Simulation summary

## monoclinic ZrO2 (P21/c), Ta on Zr's site next to Y on Zr's site, charge -1, spin 1/2, about C1 symmetry, nucleus: Zr with 7 O at 2.05 to 2.28 Å, 3.43 Å from the atom with the most spin
HSE06 results
remark: hardly checked against measurements for such a metal; the isotropic part lacks core polarization
axial ⁹¹Zr hyperfine coupling b (A∥ = a + 2b): 0.57 MHz

## hafnium zirconate (Pc, #7), magnesium-for-hafnium substitution adjacent to a silicon-for-hafnium substitution, polar orthorhombic phase, Hf and Zr in alternate (001) planes, charge -1, spin 1/2, about C1 symmetry, nucleus: Zr with 7 O at 2.10 to 2.22 Å, 2.15 Å from the atom with the most spin
PBEsol on HSE06 geometries results
remark: this charge is never the stable one; the isotropic part lacks core polarization
axial ⁹¹Zr hyperfine coupling b (A∥ = a + 2b): -0.43 MHz